Task: estimate the r²SCAN+rVV10 result for an individual F atom on the (111) surface of Al.
Answer: shortest adatom–Al bond length at the global-minimum site 1.69 Å, height h at the preferred adsorption site, above the top atom of the clean surface 2.04 Å and absolute Hirshfeld spin moment of the adatom at its most stable site 0.00 μ_B